Computed values

## Hg3V2O8 (space group P-1)
r2SCAN+rVV10 results
bulk modulus B_0: 68 GPa

## K2PtS2 (space group Immm)
r2SCAN+rVV10 results
electron effective mass for density of states calculations: 3.22 m₀
smallest principal value of the conduction-band effective mass tensor: 0.36 m₀
effective electron mass m_n* in the direction of largest mass: 28.06 m₀
energy separation to the next conduction band at the CBM: 2.47 eV
hole DOS mass: 5.44 m₀
hole effective mass in the lightest direction: 0.82 m₀

## Sc2AsSe (space group R-3m)
DFT (PBEsol) results
line resistivity at 8 nm linewidth and 300 K (square cross-section): 35.2 μΩ·cm

## LaSeF (space group P6_3/mmc)
r2SCAN+rVV10 results
magnetic moment: 0.00 μB/atom

## Ac2Te3Cl (space group P21/c)
HSE06 hybrid DFT results
calculated E_g: 0.40 eV

## BaI2·H2O (space group Pnma)
HSE06 hybrid DFT results
calculated direct band gap: 4.66 eV
calculated SOC-corrected band gap: 4.32 eV

## Pt2PaTh (space group P2_1/c)
r2SCAN meta-GGA results
v_F: 2.68 10⁵ m/s

## ordered Ga0.5Al0.5ICl (space group Fmm2)
r2SCAN meta-GGA results
crystallographic density D_x: 3.19 g/cm3
energy relative to the most stable decomposition products: 46 meV per atom
E_coh: 2.98 eV per atom

## CuBiBaS3 (space group P2_1/m)
r2SCAN meta-GGA results
ε_s: 31.4

## BeNa2Sb (space group R-3m)
r2SCAN meta-GGA results
crystallographic density D_x: 2.24 g/cm3
energy relative to the most stable decomposition products: 302 meV per atom

## chalcopyrite MnGeAs2
r2SCAN meta-GGA results
magnetic moment: 0.00 μB/atom

## cubic CdTlF3
r2SCAN meta-GGA results
magnetic moment: 0.00 μB/atom

## Ni4La3As4O2 (space group I4/mmm)
r2SCAN meta-GGA results
calculated E_g: 0.00 eV

## WBiYO6 (space group C2)
r2SCAN meta-GGA results
magnetic moment: 0.00 μB/atom

## TiW2 (space group I4/mmm)
r2SCAN meta-GGA results
ΔH_f: -0.03 eV per atom

## BeCuIrMg (space group F-43m)
phonons alone in r2SCAN, at 300 K results
electron MFP at 300 K from r²SCAN: 13.7 nm